DFT results

- bare W(110), tetrakis(dimethylamido)hafnium adsorbed on a full inhibitor layer of isopropanol (bound by iPrOH → C3H7O* + ½ H2; 4.0 per nm²), 1.48 nm² cell: r2SCAN+rVV10 minimum Hf(molecule)–H(inhibitor) distance 3.08 angstrom, vertical position of the precursor's Hf atom relative to the topmost non-hydrogen atom of the unperturbed layer, positive above 3.8 angstrom, net QTAIM (Bader) charge of the adsorbed species 0.02 e
- clean (0001) facet of Ru, tetrakis(dimethylamido)hafnium adsorbed on a full inhibitor layer of HCOOH (bound by HCOOH → CHO2* + ½ H2; 7.6 per nm²), 1.57 nm² supercell: r2SCAN+rVV10 minimum Hf(molecule)–H(inhibitor) distance 2.96 angstrom, vertical position of the precursor's Hf atom relative to the topmost non-hydrogen atom of the unperturbed layer, positive above 3.8 angstrom, net QTAIM (Bader) charge of the adsorbed species 0.05 e